Computed values

Task: estimate the r2SCAN+rVV10 result for a copper atom occupying a platinum lattice site (Cu_Pt) (next to 1 Mg and 11 Pt) in tetragonal MgPt8 in I4/mmm (1 out of 24) (remark: doubtful: it includes the strain energy of another functional's geometry).
Answer: substitution energy 0.06 eV

Task: estimate the HSEsol+SOC result for a (10-11) film of ZrGe2O6 (~12 Å thick, indexed on the ordered crystal's axes, outermost O replaced by Se).
Answer: ionization potential 6.84 eV

Task: estimate the r2SCAN+D3(BJ)-ATM result for Hg substituting for Au (site 2 of 3) in Au5Cu6Zn in Immm (1 in 15).
Answer: density of states within about 0.4 eV of the Fermi level 0.281 states/eV per atom

Task: estimate the DFT (r2SCAN) result for a (11-20) film of LaScP2 (≈12-Å-thick layer, indices in the ordered crystal's lattice basis).
Answer: density of states within about 0.2 eV of the Fermi level 0.149 states/eV per atom

Task: estimate the DFT (LDA) result for a rhenium atom occupying an arsenic lattice site (Re_As) (6-fold site) in monoclinic As2Se3 in C2/m (1 out of 12).
Answer: net spin moment of the cell 1.933 μB and largest spin moment on one atom 1.071 μB

Task: estimate the DFT (r2SCAN) result for a neutral Sr vacancy in BaSrAu4 in P6/mmm (24-atom cell, from the pure elements).
Answer: formation energy 3.40 eV

Q: What does DFT (r2SCAN) give for orthorhombic BaRh3Ge2 in Imma?
A: The density of states within about 0.4 eV of the Fermi level is 0.388 states/eV per atom.

Task: estimate the rVV10 result for monoclinic CdSn2I6 in C2/m.
Answer: lattice constant a 15.92 Å, lattice constant b 4.450 Å and lattice constant c 10.39 Å

Task: estimate the HSE06+D3(BJ) result for Al substituting for W (next to 6 Se) in NbW3S2Se6 in Imm2 (1 in 6) (remark: doubtful: it includes the strain energy of another functional's geometry).
Answer: substitution energy 3.04 eV

Q: What does DFT (r2SCAN) give for neutral antisite calcium on the indium sublattice (Ca_In) (6-fold site) in monoclinic CaPd6In6 in C2/m (supercell size: 26 atoms)?
A: The mean outward shift of the defect site's first shell of neighbours is 0.067 Å and the largest shift of a host atom is 0.147 Å.

Q: What does hybrid DFT (HSE06) give for the monoclinic KBiO2(100) surface in C2/c (thickness t = 9.6 Å)?
A: The electron affinity is 2.71 eV.

Q: What does DFT (r2SCAN) give for monoclinic Ca2Pt2In in C2/c?
A: The elastic Debye temperature is 227.1 K.

Q: What does PET-OMat-S+D3(BJ) (machine-learned potential) give for Ca substituting for Sr in SrBi2O4 in C2/m (1 in 4)?
A: The substitution energy is 0.06 eV.

Q: What does v2-sregTM give for the (110) surface of SrMg2Bi2 in C2/m (9.0 Å film)?
A: The ionization potential is 4.46 eV.

Task: estimate the DFT (r2SCAN) result for monoclinic Y2Cr2C3 in C2/m.
Answer: volume 13.4 Å³ per atom

Q: What does SevenNet-l3i5 (machine-learned potential) give for a neutral platinum vacancy defect (Vac_Pt) in cubic Zr6PtPd in Pm-3 (relative to the pure elements, supercell of 32 atoms)?
A: The formation energy is 4.34 eV.

Q: What does DFT-PBEsol give for PtNi2CuRu4 in P4mm?
A: The density of states within about 0.4 eV of the Fermi level is 1.293 states/eV per atom.

Task: estimate the optB88-vdW result for trigonal RuPdPtO6 in P312.
Answer: density of states within about 0.4 eV of the Fermi level 0.481 states/eV per atom, spin polarisation near the Fermi level -55.77 %, largest spin moment on one atom 1.246 μB and energy of mixing from RuPd2O6 and RuPt2O6 in the P-31m structure -3.501 meV/atom

Q: What does MS-PBEl give for a sulfur atom occupying a phosphorus lattice site (S_P) in rhombohedral Y2PTe in R3m (with 25% sulfur)?
A: The density of states within about 0.4 eV of the Fermi level is 0.407 states/eV per atom.

Q: What does hybrid DFT (HSE06) give for the tetragonal Rh4Ni3Ge(100) surface in I4/mmm (thickness t = 7.6 Å) (remark: doubtful)?
A: The work function is 4.74 eV.

Q: What does TM give for gamma-TiAl?
A: The density of states within about 0.4 eV of the Fermi level is 0.874 states/eV per atom.

Q: What does r2SCAN+SOC give for orthorhombic Nb2MoReSe8 in Pmm2?
A: The density of states within about 0.4 eV of the Fermi level is 0.467 states/eV per atom.

Task: estimate the SevenNet-0 (machine-learned potential) result for the rhombohedral Cd4ZnSeTe4(11-20) surface in R3m (thickness t = 4.5 Å).
Answer: surface energy 0.13 J/m²

Task: estimate the r2SCAN+SOC result for a neutral zirconium vacancy defect (Vac_Zr) in cubic ZrNi4Ga in F-43m (supercell size: 24 atoms).
Answer: density of states within about 0.4 eV of the Fermi level 0.764 states/eV per atom